a-InGaZnO4, Zn atom (with a share of the trapped electrons; neighbours O at 2.07, 2.09 and 2.11 Å; nearest metal Zn at 2.79 Å; 1.62 Å from the defect) at an O vacancy (charge 0; the missing O was bonded to 1 In and 3 Zn; nearest metals Zn at 1.6 Å, In at 1.7 Å, Zn at 1.8 Å, Zn at 2.8 Å and Zn at 3.3 Å); r²SCAN (remark: such values missed their lab check; a learned potential made the glass; includes a lasting rearrangement of the glass); quadrupole coupling C_Q of ⁶⁷Zn -13.2 MHz; field-gradient asymmetry η 0.33
amorphous In-Ga-Zn oxide (In:Ga:Zn = 1:1:4), Zn atom (bonded to 5 O; 3.29 Å from the defect) at an O vacancy (charge 0; the missing O was bonded to 1 In, 1 Ga and 2 Zn; nearest metals Ga at 1.6 Å, Zn at 1.7 Å, In at 2.4 Å, Zn at 2.6 Å and Zn at 3.3 Å); HSE06 on r2SCAN geometries (remark: such values missed their lab check; a learned potential made the glass; the sign means little, as η is near 1); quadrupole coupling C_Q of ⁶⁷Zn 26.6 MHz
amorphous InGaZnO_x (In/Ga/Zn molar ratio 4/2/3), Zn atom (bonded to 4 O; 3.43 Å from the defect) at interstitial H (charge -1; as a hydroxyl; nearest metals Zn at 2.7 Å, Ga at 2.7 Å, Zn at 2.7 Å, In at 2.8 Å and In at 3.0 Å); LAK on r2SCAN geometries (remark: such values missed their lab check; a learned potential made the glass; metals trap two of the electrons, and in HSE06 such forms are almost never as stable as charge +1; includes a lasting rearrangement of the glass); quadrupole coupling C_Q of ⁶⁷Zn 16.7 MHz
amorphous In-Ga-Zn oxide (In:Ga:Zn = 4:1:1), Zn atom (bonded to 4 O at 1.94 to 2.03 Å), defect-free, quenched sample 3; LAK on r2SCAN geometries (remark: such values missed their lab check; a learned potential made the glass); quadrupole coupling C_Q of ⁶⁷Zn 23.1 MHz
amorphous indium zinc oxide with an atomic In:Zn ratio of 2:1, Zn atom (bonded to 4 O; 3.68 Å from the defect) at an O vacancy (charge 0; the missing O was bonded to 3 In; nearest metals In at 1.6 Å, In at 2.0 Å, In at 2.3 Å, In at 3.6 Å and In at 3.6 Å); LAK on r2SCAN geometries (remark: such values missed their lab check; a learned potential made the glass; it may ionize in a larger cell); quadrupole coupling C_Q of ⁶⁷Zn 25.1 MHz
amorphous indium zinc oxide with an atomic In:Zn ratio of 1:5, Zn atom (bonded to 4 O; 2.74 Å from the defect) at interstitial H (charge +1; as a hydroxyl; nearest metals Zn at 2.4 Å, Zn at 2.4 Å, Zn at 2.6 Å, Zn at 2.7 Å and Zn at 2.7 Å); r²SCAN (remark: such values missed their lab check; a learned potential made the glass); quadrupole coupling C_Q of ⁶⁷Zn 28.2 MHz; field-gradient asymmetry η 0.71
amorphous InGaZnO_x (In/Ga/Zn molar ratio 1/3/6), Zn atom (bonded to 4 O at 1.87 to 2.14 Å), sample 2, generated by quenching, no defect introduced; LAK on r2SCAN geometries (remark: such values missed their lab check; a learned potential made the glass); quadrupole coupling C_Q of ⁶⁷Zn -31.3 MHz
amorphous InGaZnO_x (In/Ga/Zn molar ratio 5/1/6), Zn atom (bonded to 4 O; 3.28 Å from the defect) at interstitial H (charge -1; as H on metal; nearest metals In at 1.9 Å, Zn at 1.9 Å, Zn at 2.4 Å, In at 2.5 Å and Ga at 3.2 Å); LAK on r2SCAN geometries (remark: such values missed their lab check; a learned potential made the glass; usually not the lowest form at this charge); quadrupole coupling C_Q of ⁶⁷Zn 25.4 MHz
amorphous InGaZnO_x (In/Ga/Zn molar ratio 1/2/1), Zn atom (bonded to 4 O at 1.93 to 2.05 Å), sample 3, generated by quenching, no defect introduced; LAK on r2SCAN geometries (remark: such values missed their lab check; a learned potential made the glass); quadrupole coupling C_Q of ⁶⁷Zn 15.1 MHz
amorphous InGaZnO_x (In/Ga/Zn molar ratio 5/1/3), Zn atom (bonded to 5 O at 1.99 to 2.20 Å), sample 3, generated by quenching, no defect introduced; r²SCAN (remark: such values missed their lab check; a learned potential made the glass); quadrupole coupling C_Q of ⁶⁷Zn 12.8 MHz; field-gradient asymmetry η 0.47
amorphous Ga-Zn oxide (Ga:Zn = 5:1), Zn atom (bonded to 4 O and 1 H; to 5 O without the defect; 1.93 Å from the defect) at an O vacancy holding one H (charge -1; as H on metal; the missing O was bonded to 2 Ga and 2 Zn; nearest metals Ga at 1.4 Å, Ga at 1.7 Å, Ga at 2.1 Å, Ga at 3.0 Å and Ga at 3.6 Å); r²SCAN (remark: such values missed their lab check; a learned potential made the glass; metals trap two of the electrons, and in HSE06 such forms are almost never as stable as charge +1); quadrupole coupling C_Q of ⁶⁷Zn -12.1 MHz; field-gradient asymmetry η 0.79
amorphous InGaZnO_x (In/Ga/Zn molar ratio 1/1/2), Zn atom (bonded to 4 O; 2.26 Å from the defect) at an O vacancy (charge 0; the missing O was bonded to 1 In, 1 Ga and 2 Zn; nearest metals Zn at 1.6 Å, In at 1.9 Å, Zn at 2.3 Å, Ga at 2.5 Å and Zn at 3.2 Å); HSE06 on r2SCAN geometries (remark: such values missed their lab check; a learned potential made the glass; it may ionize in a larger cell; includes a lasting rearrangement of the glass); quadrupole coupling C_Q of ⁶⁷Zn 26.9 MHz
amorphous gallium zinc oxide with an atomic Ga:Zn ratio of 1:2, Zn atom (bonded to 4 O; 3.36 Å from the defect) at interstitial H (charge +1; as a hydroxyl; nearest metals Zn at 2.5 Å, Zn at 2.7 Å, Zn at 2.8 Å, Ga at 2.8 Å and Ga at 3.1 Å); LAK on r2SCAN geometries (remark: such values missed their lab check; a learned potential made the glass; includes a lasting rearrangement of the glass); quadrupole coupling C_Q of ⁶⁷Zn -21.4 MHz
amorphous InGaZnO_x (In/Ga/Zn molar ratio 2/2/1), Zn atom (bonded to 4 O at 1.95 to 2.08 Å), sample 1, generated by quenching, no defect introduced; LAK on r2SCAN geometries (remark: such values missed their lab check; a learned potential made the glass); quadrupole coupling C_Q of ⁶⁷Zn 27.5 MHz
amorphous InGaZnO_x (In/Ga/Zn molar ratio 3/1/1), Zn atom (bonded to 4 O; to 5 O without the defect; 2.21 Å from the defect) at an O vacancy (charge +2; the missing O was bonded to 1 In and 3 Zn; nearest metals Zn at 2.2 Å, Zn at 2.6 Å, In at 2.7 Å, Zn at 2.7 Å and Zn at 3.3 Å); r²SCAN (remark: such values missed their lab check; a learned potential made the glass); quadrupole coupling C_Q of ⁶⁷Zn 31.6 MHz; field-gradient asymmetry η 0.72
amorphous indium zinc oxide with an atomic In:Zn ratio of 1:3, Zn atom (bonded to 5 O at 1.94 to 2.15 Å), sample 2, generated by quenching, no defect introduced; r2SCAN with semicore states (remark: such values missed their lab check; a learned potential made the glass); quadrupole coupling C_Q of ⁶⁷Zn -14.9 MHz